{"formula": "monoclinic K5BiO5", "sg": "C2/c", "xc": "r2SCAN meta-GGA", "cell volume per atom [Å^3/atom]": 20}
{"formula": "monoclinic MgGa2TeO6", "sg": "C2/c", "xc": "r2SCAN meta-GGA", "4s orbital population per Ga atom (occupied states)": 0.5, "occupied Ga 4s band center relative to the valence band maximum [eV]": -6.10, "4p orbital population per Ga atom (occupied states)": 0.8, "occupied Ga 4p band center relative to the valence band maximum [eV]": -3.99, "5s orbital population per Te atom (occupied states)": 1.5, "occupied Te 5s band center relative to the valence band maximum [eV]": -8.47}
{"formula": "K7Fe4Te8", "sg": "Cc", "xc": "r²SCAN+rVV10", "closest Fe–Te contact distance [angstrom]": 2.49, "minimum Fe–Fe interatomic distance [angstrom]": 2.57, "closest K–Te contact distance [angstrom]": 3.41}
{"formula": "Th2Fe17", "sg": "R-3m", "xc": "r2SCAN meta-GGA", "6d orbital population per Th atom (occupied states)": 3.3, "occupied Th 6d band center relative to the Fermi level [eV]": -2.63, "5f orbital population per Th atom (occupied states)": 0.6, "occupied Th 5f band center relative to the Fermi level [eV]": -1.55, "3d orbital population per Fe atom (occupied states)": 6.7, "occupied Fe 3d band center relative to the Fermi level [eV]": -2.54}
{"formula": "monoclinic Ca2LuSbO6", "sg": "C2/m", "xc": "r²SCAN + spin-orbit coupling", "VB spin splitting [meV]": 0.00, "k-linear spin-splitting coefficient of the valence band [eV Å]": 0.00, "conduction band spin-splitting energy [meV]": 0.00, "coefficient α of the linear-in-k spin splitting in the conduction band [eV Å]": 0.00}
{"formula": "monoclinic AgCu2PdF8", "sg": "C2/m", "xc": "r²SCAN+U", "E_f [eV per atom]": -1.6}
{"formula": "rhombohedral AlSn4Sb5", "sg": "R3m", "xc": "r²SCAN+rVV10 shifted to the HSE06 gap", "RI at 589 nm (polarization ⊥ c)": 4.05, "nc(589 nm)": 3.82}
{"formula": "orthorhombic Ca2ZnSb", "sg": "Amm2", "xc": "r²SCAN+rVV10", "mean atoms-in-molecules (AIM) basin volume for Ca [Å³]": 15.8, "mean atoms-in-molecules (AIM) basin volume for Zn [Å³]": 33.9, "mean atoms-in-molecules (AIM) basin volume for Sb [Å³]": 44.4}
{"formula": "triclinic Fe38O39", "sg": "P-1", "xc": "r²SCAN+U", "E_f [eV per atom]": -1.4}
{"formula": "La4YSc", "sg": "Cmmm", "xc": "r2SCAN meta-GGA", "logarithmic volume derivative of the magnetic moment": 1.44, "bulk modulus [GPa]": 28.3}
{"formula": "Ba3CrNp2O9", "sg": "Cm", "xc": "r²SCAN+U", "net magnetic moment μ [μB/atom]": 0.0}
{"formula": "monoclinic Na2GeIr2S6", "sg": "C2/m", "xc": "r²SCAN shifted to the HSE06 gap", "refractive index in the long-wavelength limit": 2.79, "ε∞": 7.78, "real part of the complex refractive index at 589 nm": 3.09, "optical anisotropy Δn in the long-wavelength limit": 0.551, "birefringence (λ = 589 nm)": 0.782, "direct optical absorption onset E_onset at 1 μm⁻¹ [eV]": 2.66}
{"formula": "Sr8Ag2In", "sg": "C2/m", "xc": "r2SCAN meta-GGA", "closest Sr–Ag contact distance [angstrom]": 3.32, "closest Sr–In contact distance [angstrom]": 3.54}
{"formula": "orthorhombic PdCu5Ge2", "sg": "Pbam", "xc": "r2SCAN meta-GGA", "cell volume per atom [Å^3/atom]": 13}
{"formula": "cubic HfTiCoNi", "sg": "F-43m", "xc": "r2SCAN meta-GGA", "size of the spin moment per hafnium atom with spin-orbit interaction included [Bohr magnetons]": 0.15, "size of the spin moment per titanium atom with spin-orbit interaction included [Bohr magnetons]": 0.48, "size of the spin moment per cobalt atom with spin-orbit interaction included [Bohr magnetons]": 1.42, "size of the spin moment per nickel atom with spin-orbit interaction included [Bohr magnetons]": 0.41}
{"formula": "Dy6CrSi2S14", "sg": "P1", "xc": "r2SCAN meta-GGA", "cell volume per atom [Å^3/atom]": 21}
{"formula": "hexagonal Zr6TiAs2", "sg": "P-62m", "xc": "r2SCAN meta-GGA", "plasma frequency [eV]": 1.57, "vF,rms [×10⁵ m/s]": 2.04, "ρ0λ product [×10⁻¹⁶ Ω m²]": 49.9, "minimum plasma frequency [eV]": 1.49, "largest intraband plasma frequency [eV]": 1.72, "ρ0λ along the best axis [×10⁻¹⁶ Ω m²]": 37.8}
{"formula": "cubic Ca2Ta2O7", "sg": "Fd-3m", "xc": "r2SCAN meta-GGA", "shear modulus G [GPa]": 108, "Young's modulus [GPa]": 266, "Poisson's coefficient ν": 0.23, "volumetric mass density [g/cm³]": 6.48, "bulk modulus [GPa]": 164, "universal anisotropy index (5G_V/GR + KV/KR − 6)": 0.06}
{"formula": "monoclinic NaScB2O5", "sg": "P21/c", "xc": "r2SCAN meta-GGA", "effective electron mass at 4° to the c direction [m_0]": 7.9, "electron effective mass along b [m_0]": 10, "electron effective mass at 4° from the normal to the bc plane [m_0]": 13}
{"formula": "hexagonal SrNi4B", "sg": "P6/mmm", "xc": "r2SCAN meta-GGA", "ρλ along the worst axis [×10⁻¹⁶ Ω m²]": 22.7}
{"formula": "Ba4Mn3HfO12", "sg": "R-3m", "xc": "HSE06 hybrid DFT", "calculated direct gap Eg^dir [eV]": 3.92, "calculated band-gap energy (incl. SOC) [eV]": 3.88}
{"formula": "tetragonal GeO2", "sg": "I-42d", "xc": "r2SCAN meta-GGA", "closest Ge–O contact distance [angstrom]": 1.74}
{"formula": "tetragonal BaCaAu5Si2", "sg": "P4/mmm", "xc": "r2SCAN meta-GGA", "dip position in the reflection spectrum [nm]": 480, "dip reflectivity R_dip [%]": 39}
{"formula": "MnNi9Al2", "sg": "P4/mmm", "xc": "r2SCAN meta-GGA", "R at λ = 450 nm [%]": 61, "R at λ = 550 nm [%]": 65, "R at λ = 633 nm [%]": 65, "R at λ = 650 nm [%]": 64}